Calculated properties

We ran CCSD(T)//PBE0-D3(BJ) on the gas-phase reaction NiCl2(NH3) → NiCl2 + NH3 (remark: the program warned about an electronic state) and found that its enthalpy of bond dissociation at 298 K is 118.4 kJ mol⁻¹.